Computed values

According to HSE06-D3(BJ)//r2SCAN+rVV10 with a CCSD(T) cluster correction, the etch step (*O)3SiF + COF2(g) → (*O)2SiF2 + *OCOF (COF2 breaking the Si-O back bond) on α-cristobalite SiO2 cut along the (101) plane and hydroxylated to 4.9 Q³ Si–OH groups per nm² (1.63 nm² slab model) (remark: not checked against measurements) has an E_ads = E(surface + reactant) − E(surface) − E(reactant) of -0.43 eV and a product energy minus the sum of the isolated reactant energies of 0.06 eV.
According to rev-vdW-DF2//r2SCAN+rVV10, the etch step (*Ge)2(*GeH)Si(OH) + HCl(g) → (*Ge)2(*GeH)SiCl + H2O(g) (HCl replacing OH) on Si0.5Ge0.5(100) with coadsorbed OH (on every dimer Si) and H (on every dimer Ge) in an alternating-side pattern along the row (attack on the 1.66 Å bond of the Si with pre-reaction bonds to O (1.66 Å) and Ge (2.39, 2.39, 2.46 Å), in a cell of 1.22 nm²) (remark: not checked against measurements; one random arrangement of the alloy) has an E_ads = E(surface + reactant) − E(surface) − E(reactant) of -0.45 eV, a ΔE (separated reactants → separated products) of -0.24 eV, an adsorbed product complex energy with respect to the isolated reactants of -0.65 eV and a desorption energy of the gas-phase product of 0.41 eV.
At the RPBE//r2SCAN+rVV10 level, the reaction AsH3(g) → AsH2* + H* (dissociative adsorption) at neighbouring atoms of two dimers in one row (bare Si and bare Si) on clean Si(001) 2×1 (lateral cell area of 2.36 nm²) (remark: not checked against measurements) shows an adsorption energy before reaction, E(adsorbed) − E(separated) of -0.43 eV.